Nb3Ru5 (No. 65), 99Ru Mössbauer resonance | r2SCAN | ⟨δ⟩ relative to Ru metal: -0.01 mm/s
Ti4RuS8 (No. 12) | r2SCAN | CIELAB lightness L*: 68 | CIE a*: -4 | yellowness (b*): 2 | metric chroma C*_ab: 5
Ba2Ir3 (Cmce) | r2SCAN | PDOS(E_F) of barium 5d orbitals per eV per atom of Ba: 0.13 | PDOS(E_F) of iridium 5d orbitals per eV per atom of Ir: 0.71
Li6FeO4 (No. 137) | r2SCAN+U | VB effective density of states at 300 K: 3.9e+20 cm^-3 | VB1–VB2 splitting in the spin channel of the VBM: 0.00 eV | E_VBM − E_VBM(opposite spin): 1.39 eV